Calculated properties

HISS gives an N dangling bond (backed by three Al) with O in place of the N near the interface of Al2O3 on Al0.25Ga0.75N(0001) (1.3 Å into the Al0.25Ga0.75N from interface 2, the N face, (000-1), of Al0.25Ga0.75N against Al2O3) (remark: one site in one model; the same calculation in HSE06 missed its lab check) an E(+1/0) − E_V, with E_V of Al₀.₂₅Ga₀.₇₅N of 1.22 eV. TASK gives interstitial hydrogen near the interfaces of Si₃N₄ with the two polar faces of Al₀.₂₅Ga₀.₇₅N (1.7 Å into the amorphous Si3N4 from interface 1, the metal face, (0001), of Al0.25Ga0.75N against Si3N4, bonded to 1 N at charge +1, bonded to 1 Ga at charge -1) (remark: one site in one model; the defect moves or rebonds away from this site; the same calculation in HSE06 missed its lab check) an E(+1/-1) − E_V, with E_V of Al₀.₂₅Ga₀.₇₅N of 2.63 eV.